compound	space group	functional	mean atomic volume [A^3/atom]
GeScGaTe4	I-4, no. 82	PBEsol	33.1
HfAs	Cmcm, no. 63	PET-MAD-S 1.6 (machine-learned potential)	19.3